Calculated properties

MACE-MPA-0+D3(BJ) (machine-learned potential) predicts that Sr2ScNbO6 (space group I4/m) (uniaxial strain ε = -1.5% along [100]) has an energy relative to the unstrained cell of 1.890 meV/atom and a uniaxial stress, positive in tension of -3.054 GPa.